Calculations on rhombohedral Hf$_{2}$SbAs [R3m] with r²SCAN yield an electrons per atom (filled shells, Hf 5d) of 3.2, a band centre from the Fermi level (filled shells, Hf 5d) of -3.15 eV, an electrons per atom (filled shells, Sb 5s) of 1.5, a band centre from the Fermi level (filled shells, Sb 5s) of -10.21 eV, an electrons per atom (filled shells, Sb 5p) of 3.6 and a band centre from the Fermi level (filled shells, Sb 5p) of -3.41 eV. With r²SCAN, we obtain for Fe2Ni [Cmcm] an electrons per atom (filled shells, Fe 3d) of 6.7, a band centre from the Fermi level (filled shells, Fe 3d) of -3.07 eV, an electrons per atom (filled shells, Ni 3d) of 8.8 and a band centre from the Fermi level (filled shells, Ni 3d) of -2.77 eV. Calculations on CaLaAgSn [F-43m] with r²SCAN yield an electrons per atom (filled shells, Sn 5s) of 1.5, a band centre from the Fermi level (filled shells, Sn 5s) of -7.50 eV, an electrons per atom (filled shells, Sn 5p) of 3.4 and a band centre from the Fermi level (filled shells, Sn 5p) of -2.01 eV. With r²SCAN+rVV10, we obtain for Ca2Bi2Se5 [P-3m1] an electrons per atom (filled shells, Bi 6s) of 2.0, a band centre from the valence band top (filled shells, Bi 6s) of -10.36 eV, an electrons per atom (filled shells, Bi 6p) of 2.3, an electrons per atom (filled shells, Se 4p) of 4.9 and a band centre from the valence band top (filled shells, Se 4p) of -2.27 eV. Calculations on BaPbF4 [P4/mmm] with r²SCAN yield an electrons per atom (filled shells, F 2p) of 5.7 and a band centre from the valence band top (filled shells, F 2p) of -2.22 eV. With r²SCAN, we obtain for tetragonal BiZnPt$_{5}$ [P4/mmm] an electrons per atom (filled shells, Bi 6p) of 3.2 and a band centre from the Fermi level (filled shells, Bi 6p) of -4.01 eV. Calculations on monoclinic Bi$_{2}$Sn$_{3}$In$_{4}$ [C2/m] with r²SCAN+rVV10 yield an electrons per atom (filled shells, In 5s) of 1.3, a band centre from the Fermi level (filled shells, In 5s) of -4.98 eV, an electrons per atom (filled shells, In 5p) of 1.8, a band centre from the Fermi level (filled shells, In 5p) of -3.76 eV, an electrons per atom (filled shells, Sn 5s) of 1.5 and a band centre from the Fermi level (filled shells, Sn 5s) of -6.82 eV. With r²SCAN, we obtain for cubic ZnNi$_{2}$Zr [Fm$\bar{3}$m] an electrons per atom (filled shells, Zr 4d) of 3.4, a band centre from the Fermi level (filled shells, Zr 4d) of -2.71 eV, an electrons per atom (filled shells, Ni 3d) of 8.9, a band centre from the Fermi level (filled shells, Ni 3d) of -2.07 eV, an electrons per atom (filled shells, Zn 3d) of 9.9 and a band centre from the Fermi level (filled shells, Zn 3d) of -7.17 eV.